Computed values

When Ba2TlPCl2 (space group No. 187) is calculated with SevenNet-l3i5 (machine-learned potential), the energy of formation is -1.4 eV/atom.
We ran DFT-HSE06 on HfTa2MoC3 (space group No. 160) (remark: doubtful: it includes the strain energy of another functional's geometry) and found that its energy of formation is -0.6 eV/atom.
When HfCu4Zn4 (space group I4/mmm) is calculated with DFT-HSE06 (remark: doubtful: it includes the strain energy of another functional's geometry), the energy of formation is -0.1 eV/atom.
When Ag2Cd4InGaSe8 (space group No. 38) is calculated with DFT-r2SCAN, the energy of formation is -0.6 eV/atom.
We ran PET-MAD-S 1.6 (machine-learned potential) on Hf5Sb4 (space group No. 87) and found that its energy of formation is -0.5 eV/atom.
When Ti10B3C3Si4 (space group No. 10) is calculated with DFT (LDA) (remark: doubtful: it includes the strain energy of another functional's geometry), the energy of formation is -0.7 eV/atom.
When GaAl2As3 (space group No. 31) is calculated with DFT-HSE06, the energy of formation is -0.6 eV/atom.
We ran r²SCAN+D3(BJ) on Cs4Cu3AgO4 (space group No. 42) and found that its energy of formation is -1.0 eV/atom.
We ran DFT-HSE06 on SrCuSeF (space group No. 129) and found that its energy of formation is -2.2 eV/atom.
When Ti3Nb13 (space group No. 38) is calculated with PET-MAD-S 1.6 (machine-learned potential), the energy of formation is 0.0 eV/atom.
When MgBePb2P4 (space group I-4) is calculated with DFT-PBEsol, the energy of formation is 0.0 eV/atom.
We ran DFT-r2SCAN on YAl3N4 (space group No. 221) and found that its energy of formation is -1.1 eV/atom.